Calculated properties

Compound; System; Method; Remark; Result
Ru(0001) (clean surface); "reaction Hf(NEtMe)4 → C12H31HfN4* + H* (by C-H scission; Hf(NEtMe)4 = tetrakis(ethylmethylamido)hafnium) at a full inhibitor layer of (dimethylamino)trimethylsilane (bound by SiMe3(NMe2) → SiC5H14N* + ½ H2; 1.9 per nm²), 1.57 nm² cell, gas at 10 Pa"; transition-state theory on r2SCAN+rVV10; "not checked against measurements; an unconfirmed saddle; assumes that the H is carried off; the inhibitors move aside, over an unknown barrier; with estimated vibrations"; "common logarithm of the net per-site reaction rate in s⁻¹ at 150 °C, competition from other reactions ignored -5.0; common logarithm of the net per-site reaction rate in s⁻¹ at 250 °C, competition from other reactions ignored -5.4; common logarithm of the net per-site reaction rate in s⁻¹ at 350 °C, competition from other reactions ignored -5.6"
W(110) (clean surface); "reaction Hf(NEtMe)4 → C12H31HfN4* + H* (by C-H scission; Hf(NEtMe)4 = tetrakis(ethylmethylamido)hafnium) at a full inhibitor layer of aniline (bound by aniline → C6H6N* + ½ H2; 2.0 per nm²), 1.48 nm² cell, gas at 10 Pa"; transition-state theory on rev-vdW-DF2//r2SCAN+rVV10; "not checked against measurements; an unconfirmed saddle; assumes that the H is carried off; with estimated vibrations"; "common logarithm of the net per-site reaction rate in s⁻¹ at 150 °C, competition from other reactions ignored -0.3; common logarithm of the net per-site reaction rate in s⁻¹ at 250 °C, competition from other reactions ignored -1.7; common logarithm of the net per-site reaction rate in s⁻¹ at 350 °C, competition from other reactions ignored -2.5"
bare Cu(111); "reaction HfI4 → HfI3* + I* at a full inhibitor layer of ethanol (bound by EtOH → C2H5O* + ½ H2; 4.7 per nm²), 1.48 nm² cell, gas at 10 Pa"; transition-state theory on r2SCAN+rVV10; "not checked against measurements; a product has no bond to the surface, and might desorb; from a constrained structure, not a true saddle; includes a rearrangement of the surface; the inhibitors move aside, over an unknown barrier; with estimated vibrations"; "common logarithm of the net per-site reaction rate in s⁻¹ at 150 °C, competition from other reactions ignored 4.0; common logarithm of the net per-site reaction rate in s⁻¹ at 250 °C, competition from other reactions ignored 3.9; common logarithm of the net per-site reaction rate in s⁻¹ at 350 °C, competition from other reactions ignored 3.9"
amorphous SiO2 surface bearing 4.1 OH groups per nm²; reaction O-H* + Ru(tmm)(CO)3 → O-Ru(CO)3(tmm·H)* (Ru(tmm)(CO)3 = tricarbonyl(trimethylenemethane)ruthenium), 1.45 nm² cell, gas at 10 Pa; transition-state theory on ωB97M-V//r2SCAN+rVV10; "r2SCAN+rVV10 missed its lab check on sticking probabilities; one patch of a glass that a learned potential made; the product can fall back, so it assumes a further step that takes 1 s; the reference surface relaxed to a lower form; the slab has a lower form"; "common logarithm of the net per-site reaction rate in s⁻¹ at 150 °C, competition from other reactions ignored -3.0; common logarithm of the net per-site reaction rate in s⁻¹ at 250 °C, competition from other reactions ignored -3.7; common logarithm of the net per-site reaction rate in s⁻¹ at 350 °C, competition from other reactions ignored -5.3; common logarithm of the net per-site reaction rate in s⁻¹ at 450 °C, competition from other reactions ignored -6.5"
non-crystalline Si3N4 with 4.3 surface NH2 and 4.3 surface NH per square nanometer; "reaction N-H* + Hf(OiPr)4 → N-Hf(OiPr)3* + iPrOH (Hf(OiPr)4 = tetraisopropoxohafnium) at a full inhibitor layer of acetic acid (bound by AcOH + NH2* → C2H3O2* + NH3; 4.3 per nm²), less one molecule per cell,, 1.16 nm² cell, gas at 10 Pa"; transition-state theory on r2SCAN+rVV10; "not checked against measurements; crowded by its periodic images; its edge-sharing tetrahedra may be unusually reactive; one patch of a glass that a learned potential made; the slab has a lower form; with estimated vibrations"; "common logarithm of the net per-site reaction rate in s⁻¹ at 150 °C, competition from other reactions ignored -2.8; common logarithm of the net per-site reaction rate in s⁻¹ at 250 °C, competition from other reactions ignored -3.5; common logarithm of the net per-site reaction rate in s⁻¹ at 350 °C, competition from other reactions ignored -3.9"
hydroxylated m-ZrO2(-111) surface (4.5 bridging OH/nm²); "reaction O-H* + Ru(EtCp)2 → O-Ru(EtCp)* + EtCpH (Ru(EtCp)2 = bis(ethylcyclopentadienyl)ruthenium) at a full inhibitor layer of ethanol (bound by EtOH + OH* → C2H5O* + H2O; 4.5 per nm²), less one molecule per cell,, 1.33 nm² cell, gas at 10 Pa"; transition-state theory on ωB97M-V//r2SCAN+rVV10; "not checked against measurements; with estimated vibrations"; "common logarithm of the net per-site reaction rate in s⁻¹ at 150 °C, competition from other reactions ignored -22.9; common logarithm of the net per-site reaction rate in s⁻¹ at 250 °C, competition from other reactions ignored -18.9; common logarithm of the net per-site reaction rate in s⁻¹ at 350 °C, competition from other reactions ignored -16.1"
amorphous HfO2 with 6.7 OH per nm²; "reaction Hf(NMe2)4 → HfC8H24N4(H)* (in which the surface's O-H bond parts, with what it took from the surface in brackets; Hf(NMe2)4 = tetrakis(dimethylamido)hafnium) at a full inhibitor layer of methoxytrimethylsilane (bound by SiMe3(OMe) + H* → SiC3H9* + CH4O; 2.5 per nm²), 1.19 nm² cell, gas at 10 Pa"; transition-state theory on rev-vdW-DF2//r2SCAN+rVV10; "not checked against measurements; a product has no bond to the surface, and might desorb; an unconfirmed saddle; one patch of a glass that a learned potential made; the product can fall back, so it assumes a further step that takes 1 s; with estimated vibrations"; "common logarithm of the net per-site reaction rate in s⁻¹ at 150 °C, competition from other reactions ignored -16.1; common logarithm of the net per-site reaction rate in s⁻¹ at 250 °C, competition from other reactions ignored -17.0; common logarithm of the net per-site reaction rate in s⁻¹ at 350 °C, competition from other reactions ignored -17.6"
clean C54-TiSi2(001); "reaction Si(nPr)(OMe)3 → C6H15O3Si* + H* (by C-H scission; Si(nPr)(OMe)3 = trimethoxy(propyl)silane), 1.57 nm² cell, gas at 10 Pa"; transition-state theory on r2SCAN+rVV10; "this method missed its lab check on sticking probabilities; a lower, reacted state exists; assumes that the H is carried off; includes a rearrangement of the surface; the slab has a lower form; with estimated vibrations"; "common logarithm of the net per-site reaction rate in s⁻¹ at 150 °C, competition from other reactions ignored -2.9; common logarithm of the net per-site reaction rate in s⁻¹ at 250 °C, competition from other reactions ignored 0.0; common logarithm of the net per-site reaction rate in s⁻¹ at 350 °C, competition from other reactions ignored 1.8; common logarithm of the net per-site reaction rate in s⁻¹ at 450 °C, competition from other reactions ignored 1.5"
amorphous Al2O3 surface bearing 7.2 OH groups per nm²; reaction O-H* + Hf(MeCp)2Me(OMe) → O-Hf(MeCp)2(OMe)* + CH4 (Hf(MeCp)2Me(OMe) = methoxo(methyl)bis(methylcyclopentadienyl)hafnium), 2.22 nm² cell, gas at 10 Pa; transition-state theory on r2SCAN+rVV10; "this method missed its lab check on sticking probabilities; includes a rearrangement of the surface; one patch of a glass that a learned potential made; the slab has a lower form"; "common logarithm of the net per-site reaction rate in s⁻¹ at 150 °C, competition from other reactions ignored 3.5; common logarithm of the net per-site reaction rate in s⁻¹ at 250 °C, competition from other reactions ignored 1.8; common logarithm of the net per-site reaction rate in s⁻¹ at 350 °C, competition from other reactions ignored 0.6; common logarithm of the net per-site reaction rate in s⁻¹ at 450 °C, competition from other reactions ignored -0.2"
Cu native-oxide surrogate, Cu2O(100) with 5.6 bridging OH per square nanometer; "reaction O-H* + Ru(tmm)(CO)3 → O-Ru(CO)3(tmm·H)* (Ru(tmm)(CO)3 = tricarbonyl(trimethylenemethane)ruthenium) at a full inhibitor layer of (dimethylamino)trimethylsilane (bound by SiMe3(NMe2) + H* → SiC3H9* + C2H7N; 2.8 per nm²), 1.43 nm² cell, gas at 10 Pa"; transition-state theory on optB88-vdW//r2SCAN+rVV10; "not checked against measurements; from a constrained structure, not a true saddle; the final products' energy is unknown; with estimated vibrations"; "common logarithm of the net per-site reaction rate in s⁻¹ at 150 °C, competition from other reactions ignored -43.1; common logarithm of the net per-site reaction rate in s⁻¹ at 250 °C, competition from other reactions ignored -35.0; common logarithm of the net per-site reaction rate in s⁻¹ at 350 °C, competition from other reactions ignored -29.5"
amorphous TiO2 surface bearing 4.1 OH groups per nm²; "reaction O-H* + Hf(NMe2)4 → O-Hf(NMe2)3* + HNMe2 (Hf(NMe2)4 = tetrakis(dimethylamido)hafnium) at a full inhibitor layer of trimethoxy(propyl)silane (bound by Si(nPr)(OMe)3 + H* → SiC5H13O2* + CH4O; 2.0 per nm²), 1.46 nm² cell, gas at 10 Pa"; transition-state theory on optB88-vdW//r2SCAN+rVV10; "not checked against measurements; from a constrained structure, not a true saddle; one patch of a glass that a learned potential made; other bonds change too; the top may be a constrained point on the way into the layer; with estimated vibrations"; "common logarithm of the net per-site reaction rate in s⁻¹ at 150 °C, competition from other reactions ignored 0.2; common logarithm of the net per-site reaction rate in s⁻¹ at 250 °C, competition from other reactions ignored -1.0; common logarithm of the net per-site reaction rate in s⁻¹ at 350 °C, competition from other reactions ignored -1.8"
bare Mo(110); "reaction Ru(PhEt)(Et-chd) → C16H21Ru* + H* (by C-H scission; Ru(PhEt)(Et-chd) = (1-ethyl-1,4-cyclohexadiene)(ethylbenzene)ruthenium), 1.12 nm² cell, gas at 10 Pa"; transition-state theory on rev-vdW-DF2//r2SCAN+rVV10; "this method missed its lab check on sticking probabilities; assumes that the H is carried off; crowded by its periodic images; the adsorbed molecule has a nearly broken bond"; "common logarithm of the net per-site reaction rate in s⁻¹ at 150 °C, competition from other reactions ignored 4.2; common logarithm of the net per-site reaction rate in s⁻¹ at 250 °C, competition from other reactions ignored 4.1; common logarithm of the net per-site reaction rate in s⁻¹ at 350 °C, competition from other reactions ignored 4.1; common logarithm of the net per-site reaction rate in s⁻¹ at 450 °C, competition from other reactions ignored 4.0"
bare TiN(100) surface; "reaction MoOF4 → MoOF4* (between the inhibitors) at a full inhibitor layer of butanethiol (bound by BuSH → C4H9S* + ½ H2; 5.6 per nm²), less one molecule per cell,, 1.78 nm² cell, gas at 10 Pa"; transition-state theory on rev-vdW-DF2//r2SCAN+rVV10; "not checked against measurements; from a constrained structure, not a true saddle; other bonds change too; the adsorbed precursor is ionized, so this holds only at about one per cell; the product can fall back, so it assumes a further step that takes 1 s; the reference layer relaxed to a lower form; the top may be a constrained point on the way into the layer; with estimated vibrations"; "common logarithm of the net per-site reaction rate in s⁻¹ at 250 °C, competition from other reactions ignored -2.5; common logarithm of the net per-site reaction rate in s⁻¹ at 400 °C, competition from other reactions ignored -5.1; common logarithm of the net per-site reaction rate in s⁻¹ at 550 °C, competition from other reactions ignored -6.7"